DFT results

Q: What does DFT-r2SCAN give for SnO2 (P42/mnm) with F on 2.08% of the O sites (1.1×10²¹ cm⁻³) (periodic array of neutral dopants, at the undoped r2SCAN lattice, no spin-orbit coupling) (remark: not checked against measurements)?
A: The Fermi velocity relative to that of the undoped band, corrected for supercell zone folding is 0.99, the unfolded-band spectral weight at k_F is 98 %, the F character of the band at the Fermi surface is 0.8 % and the host band weight on the substitution site before doping (at the Fermi surface) is 1.0 %.

Q: What does TASK on r2SCAN geometries give for Si3Ge (P-4m2) with Al on 3.12% of the Ge sites (3.8×10²⁰ cm⁻³) (ordered alloy, periodic array of neutral dopants, at the undoped r2SCAN lattice, no spin-orbit coupling) (remark: not checked against measurements)?
A: The Fermi velocity relative to that of the undoped band, corrected for supercell zone folding is 0.97, the unfolded-band spectral weight at k_F is 92 %, the Al character of the band at the Fermi surface is 2.1 % and the host band weight on the substitution site before doping (at the Fermi surface) is 1.1 %.

Q: What does HSE06 on r2SCAN geometries give for In2O3 (Ia-3) with Lu on 3.12% of the In sites (9.5×10²⁰ cm⁻³) (periodic array of neutral dopants, site beside 6 O, at the undoped r2SCAN lattice, site symmetry 2, no spin-orbit coupling) (remark: not checked against measurements; another form is close in energy, and other methods may prefer it)?
A: The doped-to-undoped conduction band velocity ratio at the filling level for one electron per dopant, corrected for supercell band folding is 0.98, the unfolded CB spectral weight at E_F assuming 1 e⁻ per dopant is 98 %, the site-projected CB weight on Lu (at the filling level for 1 electron/dopant) is 0.6 % and the pre-doping CB weight on the replaced atom at E_F for 1 e⁻ per dopant is 1.6 %.

Task: estimate the TASK on r2SCAN geometries result for hexagonal SiC (4H, P6₃mc) with 3.0×10²¹ P atoms/cm³ occupying 6.25% of the Si positions (charge-neutral periodic doping, quasicubic site bonded to 4 carbon atoms, cell fixed to the undoped r2SCAN lattice, dopant site symmetry 3m, no spin-orbit interaction) (remark: not checked against measurements; another form is close in energy, and other methods may prefer it).
Answer: Fermi velocity relative to that of the undoped band, corrected for supercell zone folding 0.97, unfolded-band spectral weight at k_F 83 %, P character of the band at the Fermi surface 17 % and host band weight on the substitution site before doping (at the Fermi surface) 4.1 %

Task: estimate the DFT-r2SCAN result for Al-doped Si3Ge (P-4m2, 2.08% of Ge sites substituted, 2.5×10²⁰ cm⁻³) (ordered-alloy model without spin-orbit coupling, periodic arrangement of neutral dopant atoms, undoped bulk r2SCAN cell dimensions) (remark: not checked against measurements).
Answer: Fermi velocity relative to that of the undoped band, corrected for supercell zone folding 0.98, unfolded-band spectral weight at k_F 94 %, Al character of the band at the Fermi surface 1.3 % and host band weight on the substitution site before doping (at the Fermi surface) 0.7 %

Q: What does r2SCAN on r2SCAN+rVV10 geometries give for 2H-MoS2 (P63/mmc) with P on 2.08% of the S sites (7.7×10²⁰ cm⁻³) (bulk layered crystal, periodic array of neutral dopants, at the undoped r2SCAN+rVV10 lattice, no spin-orbit coupling) (remark: not checked against measurements)?
A: The Fermi velocity relative to that of the undoped band, corrected for supercell zone folding is 0.95, the unfolded-band spectral weight at k_F is 82 %, the P character of the band at the Fermi surface is 6.6 % and the host band weight on the substitution site before doping (at the Fermi surface) is 0.7 %.

Q: What does HSE06 on r2SCAN geometries give for beta-Ga2O3 (C2/m) containing 3.2×10²¹ lutetium atoms per cubic centimeter in place of 8.33% of its gallium atoms (neutral dopant in a periodic supercell, site coordinated by 6 O, undoped r2SCAN lattice parameters, without SOC) (remark: not checked against measurements)?
A: The doped-to-undoped conduction band velocity ratio at the filling level for one electron per dopant, corrected for supercell band folding is 0.99, the unfolded CB spectral weight at E_F assuming 1 e⁻ per dopant is 92 %, the site-projected CB weight on Lu (at the filling level for 1 electron/dopant) is 2.1 % and the pre-doping CB weight on the replaced atom at E_F for 1 e⁻ per dopant is 4.1 %.

Q: What does LAK on r2SCAN geometries give for SiGe (F-43m) with Al replacing 3.12% of the Ge atoms (7.3×10²⁰ cm⁻³) (ordered-alloy model without spin-orbit coupling, periodic arrangement of neutral dopant atoms, undoped bulk r2SCAN cell dimensions) (remark: not checked against measurements)?
A: The Fermi velocity relative to that of the undoped band, corrected for supercell zone folding is 0.98, the unfolded-band spectral weight at k_F is 92 %, the Al character of the band at the Fermi surface is 2.9 % and the host band weight on the substitution site before doping (at the Fermi surface) is 1.8 %.

Task: estimate the HSE06 on r2SCAN geometries result for the P-4m2 phase of Si3Ge in which antimony substitutes for 12.5% of the germanium atoms (1.5×10²¹ dopants per cm³) (ordered-alloy model without spin-orbit coupling, periodic arrangement of neutral dopant atoms, undoped bulk r2SCAN cell dimensions) (remark: not checked against measurements).
Answer: Fermi velocity relative to that of the undoped band, corrected for supercell zone folding 1.03, unfolded-band spectral weight at k_F 98 %, Sb character of the band at the Fermi surface 9.4 % and host band weight on the substitution site before doping (at the Fermi surface) 4.4 %

Task: estimate the TASK on r2SCAN geometries result for Si (Fd-3m) with Bi on 1.56% of the Si sites (7.7×10²⁰ cm⁻³) (periodic array of neutral dopants, at the undoped r2SCAN lattice, no spin-orbit coupling) (remark: not checked against measurements; the mass is rough, as the band is strongly mixed).
Answer: Fermi velocity relative to that of the undoped band, corrected for supercell zone folding 0.98

Q: What does TASK on r2SCAN geometries give for bulk Si (Fd-3m) containing C_Si defects at a site fraction of 0.463% (2.3×10²⁰ cm⁻³) (neutral dopants in a periodic supercell, undoped r2SCAN lattice parameters, without SOC) (remark: not checked against measurements)?
A: The doped-to-undoped conduction band velocity ratio at the filling level for one electron per dopant, corrected for supercell band folding is 0.98, the unfolded CB spectral weight at E_F assuming 1 e⁻ per dopant is 97 %, the site-projected CB weight on C (at the filling level for 1 electron/dopant) is 1.0 % and the pre-doping CB weight on the replaced atom at E_F for 1 e⁻ per dopant is 0.5 %.

Task: estimate the DFT-r2SCAN result for Ti-doped InGaZnO4 (R3m, 11.1% of Ga sites substituted, 1.4×10²¹ cm⁻³) (gallium and zinc occupying different crystal layers, neutral dopant superlattice, r2SCAN cell parameters of the undoped host, SOC excluded) (remark: not checked against measurements).
Answer: Fermi velocity relative to that of the undoped band, corrected for supercell zone folding 0.84, unfolded-band spectral weight at k_F 78 %, Ti character of the band at the Fermi surface 13 % and host band weight on the substitution site before doping (at the Fermi surface) 1.8 %

Task: estimate the HSE06 on r2SCAN geometries result for 3C-SiC (F-43m) at a substitutional Ge doping level of 7.6×10²⁰/cm³ (1.56% of Si sites) (neutral dopants in a periodic supercell, undoped r2SCAN lattice parameters, without SOC) (remark: not checked against measurements).
Answer: doped-to-undoped conduction band velocity ratio at the filling level for one electron per dopant, corrected for supercell band folding 1, unfolded CB spectral weight at E_F assuming 1 e⁻ per dopant 100 %, site-projected CB weight on Ge (at the filling level for 1 electron/dopant) 1.2 % and pre-doping CB weight on the replaced atom at E_F for 1 e⁻ per dopant 1.1 %

Task: estimate the DFT-r2SCAN result for β-Ga2O3 (C2/m) with Sc on 8.33% of the Ga sites (3.2×10²¹ cm⁻³) (periodic array of neutral dopants, site beside 6 O, at the undoped r2SCAN lattice, no spin-orbit coupling) (remark: not checked against measurements).
Answer: doped-to-undoped conduction band velocity ratio at the filling level for one electron per dopant, corrected for supercell band folding 0.95, unfolded CB spectral weight at E_F assuming 1 e⁻ per dopant 91 %, site-projected CB weight on Sc (at the filling level for 1 electron/dopant) 3.9 % and pre-doping CB weight on the replaced atom at E_F for 1 e⁻ per dopant 4.0 %

Task: estimate the TASK on r2SCAN geometries result for Ga-doped 3C-SiC (F-43m) with 3.7% of the Si sites substituted (1.8×10²¹ cm⁻³) (neutral dopants in a periodic supercell, undoped r2SCAN lattice parameters, without SOC) (remark: not checked against measurements).
Answer: Fermi velocity relative to that of the undoped band, corrected for supercell zone folding 0.92, unfolded-band spectral weight at k_F 80 %, Ga character of the band at the Fermi surface 6.7 % and host band weight on the substitution site before doping (at the Fermi surface) 1.0 %

Task: estimate the TASK on r2SCAN geometries result for InP (F-43m) with Se replacing 3.12% of the P atoms (6.1×10²⁰ cm⁻³) (ordered doping with neutral centers, lattice parameters constrained to undoped r2SCAN+rVV10 values, excluding spin-orbit coupling) (remark: not checked against measurements).
Answer: Fermi velocity relative to that of the undoped band, corrected for supercell zone folding 0.99, unfolded-band spectral weight at k_F 98 %, Se character of the band at the Fermi surface 1.8 % and host band weight on the substitution site before doping (at the Fermi surface) 1.4 %